Calculated properties

PBE+U predicts that CaFe2Si4O12 (C2) has an a-axis lattice constant of 9.774 angstrom, a cell parameter along the b axis of 8.930 angstrom, a lattice parameter c of 5.346 angstrom and a β (conventional cell) of 107.4 °.
DFT (PBE) gives kesterite Ag2Se4SiZn an a-axis lattice constant of 6.005 angstrom, a lattice parameter c of 11.04 angstrom, a volumetric mass density of 5.216 g/cm3, a mean nearest-neighbour (NN) spacing of 2.430 angstrom, a minimum distance from Ag to its nearest neighbors of 2.651 angstrom and a maximum distance from Ag to its first-shell neighbors of 2.696 angstrom.
DFT (PBE) gives monoclinic Mo2ScTa (P2/m) (-2% biaxial strain parallel to (001)) an a-axis lattice constant of 2.781 angstrom, a cell parameter along the b axis of 4.390 angstrom, a lattice parameter c of 5.683 angstrom, a volumetric mass density of 10.10 g/cm3, a mean nearest-neighbour (NN) spacing of 2.739 angstrom and a minimum distance from Ta to its nearest neighbors of 2.725 angstrom.
DFT (PBEsol) predicts that Cu6AlGe (Pmm2) has an a-axis lattice constant of 4.164 angstrom, a cell parameter along the b axis of 5.170 angstrom, a lattice parameter c of 4.491 angstrom, a volumetric mass density of 8.260 g/cm3, a mean nearest-neighbour (NN) spacing of 2.557 angstrom and a minimum distance from Cu to its nearest neighbors of 2.551 angstrom.